{"compound": "tetragonal KAuC₂", "space_group": "P4/mmm", "method": "CAM-B3LYP", "computed energy band gap [eV]": 5.34}
{"compound": "tetragonal Pb₃CdTe₄", "space_group": "P4/mmm", "method": "HSE06 hybrid DFT", "remark": "doubtful: so small a gap may close between the k-points", "computed energy band gap [eV]": 0.09}
{"compound": "rhombohedral Pb₂CdSn₂S₅", "space_group": "R-3m", "system": "(0001) in-plane biaxial strain of +0.75%", "method": "TASK", "computed energy band gap [eV]": 1.10}
{"compound": "tetragonal Ti₆Nb₂Pd₃Pt", "space_group": "I4mm", "method": "GGA-PBEsol", "computed energy band gap [eV]": 0.00}